- LaAuSbS [R-3m]: r2SCAN+rVV10 resistivity times mean free path along worst axis 312 ×10⁻¹⁶ Ω m²
- ThAl3 [P63/mmc]: r2SCAN resistivity times mean free path along worst axis 15.7 ×10⁻¹⁶ Ω m²